{"compound": "H/Si(110) at a coverage of one H on every top-layer Si atom", "system": "etch step (*Si)(*SiH)2SiH + H2O(g) → (*Si)(*SiH)2Si(OH) + H2(g) (H2O replacing H), 1.25 nm² cell", "method": "rev-vdW-DF2//r²SCAN+rVV10", "remark": "not checked against measurements", "adsorption energy before reaction (negative if bound) [eV]": -0.13, "reaction energy (from the separated reactants to the separated products) [eV]": -0.61, "reaction energy (from the separated reactants to the adsorbed products, before desorption) [eV]": -0.66, "desorption energy of the gaseous product [eV]": 0.05}